Computed values

Task: estimate the phonons alone in r²SCAN, at 300 K result for Ti3B4C (space group R-3m).
Answer: mean free path of conduction electrons at 300 K with the r2SCAN meta-GGA 38.5 nm